Calculated properties

Task: estimate the r2SCAN+U result for Ni₃(PO₄)₂ (space group No. 166).
Answer: shear modulus 87 GPa and Young's modulus 225 GPa

Task: estimate the r2SCAN+U result for Cu₃Mn₂SbO₆ (space group No. 12).
Answer: shear modulus 37 GPa and Young's modulus 102 GPa